Calculated properties

## PtSc₂O₄ (P2₁/c, No. 14), no spin
r2SCAN results
cell volume per atom: 11.7 Å^3/atom